{"compound": "Pd2S3", "space_group": "Pmmn", "method": "HSE06, on rev-vdW-DF2's cells", "HSE06 bandgap shift ΔEg for +1% in-plane strain [meV]": 62}